Computed values

When a surface O atom (bonded to 2 Hf, and to Si of the adsorbate; level with the adsorbate-free surface's top heavy atom) beside intact adsorbed SiF4 on bare monoclinic-phase HfO2 (001) substrate (adsorbed at a surface density of 0.95 × 10¹⁴ per cm²) is calculated with r2SCAN+rVV10 (remark: the surface is metastable, as it has a lower form; at best metastable, as a reacted form is lower; a bond of the surface opens), the length of the shortest oxygen–hafnium bond is 2.14 Å, the maximum bond distance r_max(O–Hf) is 2.26 Å and the O–Si bond length to the adsorbate is 1.64 Å.